{"compound": "wurtzite GaN with Li on 8.33% of the cation sites and Zr on 16.7% of the cation sites", "system": "stress-free, one quasi-random Ga36Zr8Li4N48 cell", "method": "LDA", "remark": "the same calculation in r2SCAN+rVV10 missed its lab check", "high-frequency relative permittivity ε_∞ perpendicular to c": 6.28, "optical dielectric constant along the c-axis": 6.45}
{"compound": "MoSi₂ (molybdenum disilicide)", "space_group": "I4/mmm, no. 139", "system": "V_Si–P complex, P with 5 Mo and 9 Si neighbors", "method": "r²SCAN", "lowest of the three local vibrational mode energies of P (host atoms fixed) [meV]": 37, "second-lowest of the three local vibrational mode energies of P (host atoms fixed) [meV]": 37, "highest of the three localised-mode energies of phosphorus (frozen host) [meV]": 40}
{"compound": "the first transition state in the aqueous cleavage of the Si-O bond of Si(OH)2F-OH by HF with H3PO4", "system": "3 further explicit waters, etchant at 1 mol/L, its parts already together, associative path; at this point: Si-F forms and H transfer", "method": "B3LYP-D4/C-PCM", "Si–O distance to the leaving group [Å]": 1.639, "unsigned wavenumber of the imaginary mode [1/cm]": 177, "interatomic distance r(Si-F) for the developing bond [Å]": 2.320, "forming bond–leaving group bond angle [degrees]": 85}
{"compound": "amorphous In-Ga-Zn oxide (In:Ga:Zn = 3:1:1)", "system": "O atom (of a hydroxyl; neighbours Ga at 2.07 Å (which has 5 O), Ga at 2.23 Å (6 O), In at 2.26 Å (6 O); H at 0.984 Å; 0.98 Å from the defect) at interstitial H (charge -1; as a hydroxyl; nearest metals Ga at 2.5 Å, In at 2.7 Å, Ga at 2.7 Å, In at 2.9 Å and Ga at 3.1 Å)", "method": "r2SCAN ΔSCF", "remark": "a learned potential made the glass; it may ionize in a larger cell; metals trap two of the electrons, and in HSE06 such forms are almost never as stable as charge +1; includes a lasting rearrangement of the glass; without the cell's charged background, about 0.2 eV higher per unit of positive charge", "O 1s XPS binding energy shift vs. the mean over O atoms in the defect-free film [eV]": 1.27}